{"formula": "rhombohedral NbLiS3(11-20)", "sg": "R3c, No. 161", "case": "9.5 Å thick film", "xc": "DFT (PBE)", "computed smallest direct gap [eV]": 1.244}